{"formula": "SRO", "sg": "Cmcm", "case": "neutral Sr-site vacancy, 30-atom cell, from the pure elements", "xc": "MACE-MPA-0 (machine-learned potential)", "E_form [eV]": 4.87}
{"formula": "wurtzite gallium(III) arsenide", "case": "neutral As-site vacancy, 36-atom cell, Ga-rich", "xc": "PBE+D3(BJ)", "remark": "doubtful: it includes the strain energy of another functional's geometry", "E_form [eV]": 2.29}
{"formula": "Sc-Ni compound ScNi2", "sg": "Fd-3m", "case": "neutral N in an interstitial position, 24-atom cell, Ni-rich", "xc": "GGA-PBEsol", "E_form [eV]": -0.08}
{"formula": "CSi4Sn", "sg": "P3m1", "case": "neutral Sn-on-Si antisite defect (next to 1 Si and 3 Sn), under -1.6% of biaxial strain in the (0001) plane (on the ordered crystal's own axes), 24-atom cell, from the pure elements", "xc": "GGA-PBEsol", "remark": "doubtful", "E_form [eV]": 0.52}
{"formula": "germanium monotelluride", "sg": "Cm", "case": "neutral Te-site vacancy, under -1.6% of biaxial strain in the (10-10) plane, 32-atom cell, Ge-rich", "xc": "LDA", "E_form [eV]": 2.26}
{"formula": "Ga3AlP4", "sg": "Pmm2", "case": "neutral P-on-Ga antisite (site 2 of 2), 32-atom cell, from the pure elements", "xc": "revPBE", "remark": "doubtful: it includes the strain energy of another functional's geometry", "E_form [eV]": 2.76}
{"formula": "F2HLi", "sg": "R-3m", "case": "neutral F-site vacancy, under -2% of biaxial strain in the (0001) plane (on the ordered crystal's own axes), 32-atom cell, from the pure elements", "xc": "GGA-PBE", "E_form [eV]": 6.32}
{"formula": "anti-NiAs-type niobium mononitride", "case": "neutral native N interstitial, 36-atom cell, N-rich", "xc": "GGA-PBE", "E_form [eV]": 4.25}
{"formula": "MoS2Se2Ta", "sg": "P3m1", "case": "neutral S-site vacancy (next to 3 Ta), 24-atom cell, from the pure elements", "xc": "LDA", "remark": "doubtful: it includes the strain energy of another functional's geometry", "E_form [eV]": 3.69}
{"formula": "MoSSe", "sg": "P-6m2", "case": "neutral Se vacancy, 24-atom cell, from the pure elements", "xc": "LDA", "remark": "doubtful: it includes the strain energy of another functional's geometry", "E_form [eV]": 3.07}
{"formula": "MgSc4CdAl2", "sg": "R-3m", "case": "neutral Sc-on-Al antisite, 32-atom cell, from the pure elements", "xc": "LDA", "E_form [eV]": 2.02}
{"formula": "rutile GeO2", "sg": "P42/mnm", "case": "neutral H interstitial, 24-atom cell, Ge-rich", "xc": "LDA", "remark": "doubtful: it includes the strain energy of another functional's geometry", "E_form [eV]": 1.32}
{"formula": "aluminum nitride", "case": "neutral N-site vacancy in a sheet, 32-atom cell, N-rich", "xc": "optB88-vdW", "remark": "doubtful: it includes the strain energy of another functional's geometry", "E_form [eV]": 5.34}
{"formula": "indium manganese oxide (InMnO3)", "sg": "P63/mmc", "case": "neutral Mn-site vacancy, 30-atom cell, from the pure elements", "xc": "vdW-DF", "remark": "not the ground state; doubtful: it includes the strain energy of another functional's geometry", "E_form [eV]": 3.47}
{"formula": "Cd3ZnS4", "sg": "P1", "case": "neutral Cd-on-Zn antisite, 32-atom cell, from the pure elements", "xc": "LDA", "E_form [eV]": 0.37}
{"formula": "BrClNa2", "sg": "P4/mmm", "case": "neutral Li in an interstitial position, 32-atom cell, from the pure elements", "xc": "PET-OMat-S (machine-learned potential)", "E_form [eV]": 0.56}
{"formula": "platinum telluride (PtTe)", "sg": "R-3m", "case": "neutral O in an interstitial position, 28-atom cell, Pt-rich", "xc": "r2SCAN+rVV10", "E_form [eV]": -0.38}
{"formula": "SSeTeZn3", "sg": "P3m1", "case": "neutral Te-on-S antisite defect, 24-atom cell, from the pure elements", "xc": "PBE+D3", "remark": "doubtful: it includes the strain energy of another functional's geometry", "E_form [eV]": 0.85}
{"formula": "cadmium mercury sulfide (CdHgS2)", "sg": "P3m1", "case": "neutral native S interstitial, 36-atom cell, from the pure elements", "xc": "WC", "E_form [eV]": 1.12}
{"formula": "mercury zinc arsenide (HgZn4As3)", "sg": "P4/mmm", "case": "neutral As-on-Hg antisite defect, 32-atom cell, from the pure elements", "xc": "PET-MAD-S 1.6 (machine-learned potential)", "E_form [eV]": 1.69}
{"formula": "K-Ag-Bi compound K2AgBi", "sg": "Cmcm", "case": "neutral Bi-site vacancy, 32-atom cell, from the pure elements", "xc": "GGA-PBE", "remark": "doubtful: the k-mesh, or the interpolation on it, may be too coarse", "E_form [eV]": 2.20}
{"formula": "Zr-Re compound ZrRe2", "sg": "P63/mmc", "case": "neutral Re-site vacancy (site 1 of 2), 36-atom cell, Re-rich", "xc": "r²SCAN", "E_form [eV]": 3.01}
{"formula": "Ga2SbAs", "sg": "P-4m2", "case": "neutral Sb-on-As antisite, 32-atom cell, from the pure elements", "xc": "r²SCAN", "E_form [eV]": 0.44}
{"formula": "BrCl3Li4", "sg": "C2/m", "case": "neutral native Br interstitial, under +3% of biaxial strain in the (001) plane ({311} on the underlying cubic axes), 32-atom cell, from the pure elements", "xc": "GGA-PBEsol", "E_form [eV]": 2.30}
{"formula": "Al3AsGa2Sb4", "sg": "Cm", "case": "neutral Ga-site vacancy (next to 4 Sb), 30-atom cell, from the pure elements", "xc": "PBEsol+D3", "remark": "doubtful: it includes the strain energy of another functional's geometry", "E_form [eV]": 2.25}
{"formula": "Ga-Al compound GaAl11", "sg": "Amm2", "case": "neutral Al-site vacancy (site 7 of 8), 36-atom cell, Ga-rich", "xc": "LDA", "remark": "doubtful: it includes the strain energy of another functional's geometry", "E_form [eV]": 0.68}
{"formula": "CaIPZn", "sg": "R3m", "case": "neutral Zn-site vacancy, 28-atom cell, from the pure elements", "xc": "r2SCAN+D4", "remark": "doubtful: it includes the strain energy of another functional's geometry", "E_form [eV]": 3.02}
{"formula": "zinc indium sulfide (Zn3In2S6)", "sg": "P3m1", "case": "neutral Zn-site vacancy (site 3 of 3), 33-atom cell, from the pure elements", "xc": "SevenNet-0 (machine-learned potential)", "remark": "doubtful: it includes the strain energy of another functional's geometry", "E_form [eV]": 1.22}
{"formula": "As4Ga5P", "sg": "Cm", "case": "neutral P-on-Ga antisite defect (site 5 of 5), 30-atom cell, from the pure elements", "xc": "SevenNet-l3i5 (machine-learned potential)", "E_form [eV]": 1.68}
{"formula": "Al4In2NP5", "sg": "P1", "case": "neutral Al-site vacancy (site 3 of 4), 24-atom cell, from the pure elements", "xc": "PET-OMat-S (machine-learned potential)", "E_form [eV]": 2.73}
{"formula": "indium gallium aluminum oxide (In2GaAlO6)", "sg": "P-6m2", "case": "neutral O-site vacancy (next to 3 Al), 30-atom cell, from the pure elements", "xc": "MACE-MPA-0+D3(BJ) (machine-learned potential)", "E_form [eV]": 6.50}
{"formula": "yttrium hexaboride", "sg": "Pm-3m", "case": "neutral native B interstitial, 28-atom cell, Y-rich", "xc": "MACE-MPA-0 (machine-learned potential)", "E_form [eV]": 3.46}